Q: What does HSE06 + spin-orbit coupling give for electrons as charge carriers in α-zinc molybdate?
A: The S at carrier concentration 1e+18 cm⁻³ and T = 600 K is -728 μV K⁻¹, the S at carrier concentration 1e+19 cm⁻³ and T = 600 K is -530 μV K⁻¹, the S at carrier concentration 1e+20 cm⁻³ and T = 600 K is -332 μV K⁻¹ and the S at carrier concentration 1e+21 cm⁻³ and T = 600 K is -134 μV K⁻¹.

Q: What does r²SCAN and r²SCAN+rVV10 give for ZnInAlSe4 (I-4)?
A: The ωLO,max is 401 cm⁻¹.

Task: estimate the r²SCAN+U result for lutetium chromite (Pnma) (for T = 600 K).
Answer: median heat-carrier MFP 33 nm, median heat-carrier speed 3.0 km/s and median lifetime of heat-carrying phonons 8.9 ps

Task: estimate the DFT-r2SCAN result for CeMo6S8 (R-3) (at 600 K).
Answer: frequency below which phonons contribute 50% of κL in 100 nm grains 64 cm⁻¹ and frequency below which phonons contribute 90% of κL in 100 nm grains 173 cm⁻¹

Task: estimate the r²SCAN + spin-orbit coupling result for holes in the valence band of Al₅Mo (P6₃22) (remark: The undoped crystal's own electrons and holes change the coefficient by 10 μV/K or more up to 10²¹ per cm³ at 300 K, up to 10²¹ at 600 K and up to 10²¹ at 900 K, and the second set's often at heavier doping and lower temperature too. Those values, of which some even have their sign reversed, hang on the overlap, and on giving electrons and holes the same relaxation time. HSE06 gives these bands no gap).
Answer: S at carrier concentration 1e+18 cm⁻³ and T = 600 K -1 μV K⁻¹, S at carrier concentration 1e+19 cm⁻³ and T = 600 K -1 μV K⁻¹, S at carrier concentration 1e+20 cm⁻³ and T = 600 K -1 μV K⁻¹ and S at carrier concentration 1e+21 cm⁻³ and T = 600 K -2 μV K⁻¹

Q: What does r²SCAN+U give for MoCrAlO₆ (P4₂nm) (for T = 300 K)?
A: The lattice contribution to the thermal conductivity parallel to a is 17 W/(m·K), the κL along b is 17 W/(m·K) and the κ_lat (c axis) is 17 W/(m·K).

Q: What does DFT-r2SCAN give for Zn₁₁Rh₂ (I4̄3m)?
A: The temperature coefficient of resistance (TCR) at 300 K is 0.35 % per K, the resistivity ρ at T = 77 K is 4.4 μΩ·cm, the electrical resistivity ρ at 300 K of a 8 nm wire oriented along the most favourable of the three axes is 48 μΩ·cm, the current-weighted average electron MFP ⟨ℓ⟩ at 300 K is 6.8 nm, the transport relaxation time τtr (Drude model, 300 K) is 9.6 fs and the Wiedemann–Franz estimate of κe at T = 300 K is 31 W/(m·K).

Q: What does r²SCAN+U give for Fe₂Sr₃O₇ (I4/mmm) (remark: without LO-TO splitting)?
A: The highest Γ-point phonon frequency is 552 cm⁻¹.